DFT results

- ordered GeS0.5Se0.5 in Pmc21, no. 26, sheet, 1 layer: LDA energy of cleavage 0.54 J m⁻²
- Fe2PCl in P4mm, no. 99, sheet, 2 layers: rev-vdW-DF2 energy of cleavage 0.44 J m⁻²
- Sb2S3 in C2/m, no. 12, sheet, 1 layer: SevenNet-0+D3(BJ) (machine-learned potential) energy of cleavage 0.37 J m⁻²
- 1T-SnSSe, sheet, 1 layer: MACE-MPA-0+D3(BJ) (machine-learned potential) energy of cleavage 0.36 J m⁻²
- ordered Si1.5Ge0.5CO2 in C2, no. 5, sheet, 2 layers: MACE-MPA-0+D3(BJ) (machine-learned potential) energy of cleavage 0.46 J m⁻²
- SnPtS2Se2 in Pm, no. 6, sheet, 2 layers: LDA (remark: doubtful: it includes the strain energy of another functional's geometry) energy of cleavage 0.28 J m⁻²
- W2Se3Te in C2/m, sheet, 1 layer: PBE+D3(BJ) energy of cleavage 0.59 J m⁻²
- ordered Sb2Se0.5S0.5Te2 in Pm, no. 6, sheet, 2 layers: optB88-vdW energy of cleavage 0.37 J m⁻²
- ordered In0.75Ga0.25Te0.5Se0.5 in Cm, no. 8, sheet, 1 layer: PET-OMat-S+D3(BJ) (machine-learned potential) energy of cleavage 0.29 J m⁻²
- ordered Sn0.75Ge0.25SSe in P3m1, no. 156, sheet, 2 layers: PBE+D3(BJ) energy of cleavage 0.36 J m⁻²
- ordered NbS1.5Te0.5 in Pmn21, no. 31, sheet, 1 layer: PBE+D3(BJ) energy of cleavage 0.55 J m⁻²
- rhombohedral Sb2Se3, sheet, 2 layers: PBE+D3(BJ) energy of cleavage 0.42 J m⁻²
- WSSe in R3m, no. 160, sheet, 2 layers: MACE-MPA-0+D3(BJ) (machine-learned potential) energy of cleavage 0.54 J m⁻²
- In3GaSe3S in Pm, sheet, 2 layers: SevenNet-l3i5+D3(BJ) (machine-learned potential) energy of cleavage 0.29 J m⁻²
- ordered In0.75Ga0.25Se in Pm, no. 6, sheet, 1 layer: PET-OMat-S+D3(BJ) (machine-learned potential) energy of cleavage 0.31 J m⁻²
- tetragonal BiOCl in P4/nmm, no. 129, sheet, 1 layer: PBE+D4 energy of cleavage 0.39 J m⁻²
- BiSbSeTe2 in C2/m, no. 12, sheet, 3 layers: PET-OMAD-S+D3(BJ) (machine-learned potential) energy of cleavage 0.71 J m⁻²
- beta-InSe in P63/mmc, no. 194, sheet, 1 layer: PBE+D3(BJ) energy of cleavage 0.30 J m⁻²
- MgBrI in P3m1, no. 156, sheet, 3 layers: LDA energy of cleavage 0.12 J m⁻²
- ReSTe in R3m, no. 160, sheet, 3 layers: PBE+D3(BJ) energy of cleavage 0.66 J m⁻²
- C in Fmmm, no. 69, sheet, 1 layer: LDA (remark: doubtful: it includes the strain energy of another functional's geometry) energy of cleavage 0.14 J m⁻²
- Ga3Se2S in Cm, no. 8, sheet, 2 layers: PET-OMat-S+D3(BJ) (machine-learned potential) energy of cleavage 0.29 J m⁻²
- InGaSe2 in Cm, sheet, 4 layers: rVV10 energy of cleavage 0.46 J m⁻²
- HfSSe in C2/m, no. 12, sheet, 5 layers: r2SCAN+D3(BJ) energy of cleavage 0.34 J m⁻²